{"compound": "CsKZn2Cl6", "space_group": "C2/c", "method": "r²SCAN+rVV10", "electron density of states mass [m_e]": 0.49, "effective density of conduction states at 300 K [per cm³]": 8.7e+18, "distance to the next conduction band [eV]": 0.80, "hole mass [m_e]": 5.1, "hole density of states mass [m_e]": 3.8, "effective density of valence states at 300 K [per cm³]": 1.9e+20}